PBEsol run on N₅Ti₄Zr₄ (P4̄m2), vanadium incorporated on the Ti sublattice (site 1 of 2), sublattice concentration 1/8 finished: N(E) within ~0.4 eV of EF = 0.593 states/eV per atom, near-EF spin polarization = 0.41 %, total magnetic moment per cell = 0.738 μB, largest atomic spin magnetic moment = 0.595 μB
PBEsol run on hcp Al (P63/mmc), neutral Al vacancy, 48-atom cell (remark: doubtful) finished: N(E) within ~0.4 eV of EF = 0.433 states/eV per atom
LDA+U run on CuO₄Sn₃ (P4mm) finished: N(E) within ~0.4 eV of EF = 0.199 states/eV per atom
RPBE run on NbSi₂ (P3₂12), neutral Nb vacancy defect (VNb), simulation box of 27 atoms finished: N(E) within ~0.4 eV of EF = 0.327 states/eV per atom
r²SCAN run on C₅Si₃V₂ (P3m1), neutral C-on-Si antisite (C_Si) (site 2 of 3), simulation box of 40 atoms finished: N(E) within ~0.4 eV of EF = 0.331 states/eV per atom, near-EF spin polarization = 18.81 %, total magnetic moment per cell = 1.937 μB, largest atomic spin magnetic moment = 0.317 μB
r²SCAN run on ordered Ge₀.₅Si₄.₅C (Cm) finished: N(E) within ~0.4 eV of EF = 0.087 states/eV per atom
RPBE run on AlB2-type B₂Ti (P6/mmm) finished: N(E) within ~0.4 eV of EF = 0.134 states/eV per atom
r²SCAN run on HfMo₂Si₄Ti (Pm) finished: N(E) within ~0.4 eV of EF = 0.626 states/eV per atom
revTPSS run on C₇Nb₂Ta₅ (C2/m) finished: N(E) within ~0.4 eV of EF = 0.325 states/eV per atom
PBE run on MnTe (P63/mmc), (11-20) surface, 8.4 Å film (remark: not the ground state) finished: N(E) within ~0.4 eV of EF = 0.773 states/eV per atom, near-EF spin polarization = 5.04 %, largest atomic spin magnetic moment = 3.788 μB
LDA run on δ-H₂Ti, neutral Ti vacancy defect (VTi), simulation box of 48 atoms finished: N(E) within ~0.4 eV of EF = 0.437 states/eV per atom
WC run on CNTiZr (P4mm), vanadium incorporated on the Zr sublattice (next to 5 C and 1 N), 25% V substitution finished: N(E) within ~0.4 eV of EF = 0.329 states/eV per atom
PW91 run on GeSiW (I4mm), Mn incorporated on the W sublattice (MnW), sublattice concentration 1/9 finished: N(E) within ~0.4 eV of EF = 0.247 states/eV per atom, near-EF spin polarization = 13.15 %, total magnetic moment per cell = 1.253 μB, largest atomic spin magnetic moment = 1.470 μB
LDA run on C₃GeSi₄ (P4̄3m), Sb incorporated on the Si sublattice (SbSi), sublattice concentration 1/16 finished: N(E) within ~0.4 eV of EF = 0.052 states/eV per atom
LDA run on PdTe₂ (P3̄m1), Mo incorporated on the Pd sublattice (MoPd), doped with 25% molybdenum and biaxially strained by -1% in the (0001) plane finished: N(E) within ~0.4 eV of EF = 0.596 states/eV per atom
PBE run on B₂CoFe (Pmn2₁), Al incorporated on the Fe sublattice (AlFe), 25% Al substitution finished: N(E) within ~0.4 eV of EF = 0.523 states/eV per atom, near-EF spin polarization = -13.37 %, total magnetic moment per cell = 0.921 μB, largest atomic spin magnetic moment = 0.580 μB